Simulation summary

| formula | case | functional | remark | result |
|---|---|---|---|---|
| an O vacancy with added 2 H near the interface of Al2O3 on GaN(0001) | 1.1 Å into the amorphous Al2O3 from interface 1, the Ga face, (0001), of GaN against Al2O3 | r²SCAN | one site in one model; includes a wider rearrangement of the stack; a lower structure may be missing; not checked against measurements | reaction energy ΔE of passivation by atom exchange with H2 molecules, for a Fermi level in the middle of the GaN band gap (ΔE < 0 if exothermic) -0.45 eV |
| V on Si's site with added H near the interface of nitrided SiO2 on the polar faces of 4H-SiC | 4H-SiC (0001) Si-face/SiO2 after nitridation, interface 1, 3.1 Å into the 4H-SiC | HISS | one site in one model; not checked against measurements | reaction energy of defect passivation against molecular H2, with the Fermi level half the band gap above the 4H-SiC valence band edge (positive if endothermic, negative if exothermic) 0.52 eV |
| H-decorated O vacancy near the interface of amorphous SiO2 on amorphous InGaZnO4 (interface model 2) | in the amorphous InGaZnO4, 6.6 Å away from interface 1 | HISS | one site in one model; the defect moves or rebonds away from this site; a lower structure may be missing; the passivant doesn't stay bonded at the defect; an unsure charge correction; its depth differs with its charge; not checked against measurements | passivation reaction energy referenced to H2 molecules, with the Fermi level at mid-gap of amorphous InGaZnO4 (negative = exothermic) -1.67 eV |
| V_N + 2H defect close to the interface of SiO2 on the polar faces of GaN | 1.3 Å inside GaN from interface 1, SiO2/GaN on the (0001) Ga face | r²SCAN | one site in one model; the defect moves or rebonds away from this site; includes a wider rearrangement of the stack; an unsure charge correction; its depth differs with its charge; not checked against measurements | reaction energy ΔE of passivation by atom exchange with H2 molecules, for a Fermi level in the middle of the GaN band gap (ΔE < 0 if exothermic) -0.17 eV |
| V_N–H pair near the Si3N4/GaN heterointerface on the polar faces | interface 1, GaN (0001) (Ga face)/amorphous Si3N4, d = 5.1 Å into the Si3N4 | r²SCAN | one site in one model; includes a wider rearrangement of the stack; the passivant doesn't stay bonded at the defect; its rebonding leaves an atom further out short of a bond; its depth differs with its charge; not checked against measurements | reaction energy ΔE of passivation by atom exchange with H2 molecules, for a Fermi level in the middle of the GaN band gap (ΔE < 0 if exothermic) -1.28 eV |